Task: estimate the HSE06 on r2SCAN geometries result for an O atom (neighbours Ga at 1.86 Å (which has 4 O), Zn at 1.96 Å (5 O), In at 2.22 Å (6 O), In at 2.30 Å (5 O); 1.55 Å from the defect) at an O vacancy (charge +2; the missing O was bonded to 3 In and 1 Zn; nearest metals In at 1.8 Å, Zn at 2.2 Å, In at 2.4 Å, In at 2.6 Å and Zn at 3.3 Å) in amorphous phase of InGaZnO4 (270 K/ps quench) (remark: such values missed their lab check; a learned potential made the glass; includes a lasting rearrangement of the glass; the sign means little, as η is near 1).
Answer: quadrupole coupling C_Q of ¹⁷O -2.05 MHz and field-gradient asymmetry η 0.90